V_O near the a-HfO2/a-Al2O3 interface, depth in a-Al2O3 = 0.1 Å, relative to interface 1
functional: HISS
remark: one site in one model; one charge is only metastable; the glass itself may hold the carrier; the defect moves or rebonds away from this site; a nearby site is lower; a lower state of another sort isn't counted; a lower structure may be missing; the same calculation in HSE06 missed its lab check
transition level above valence band of amorphous HfO2 (+2/+1): 6.54 eV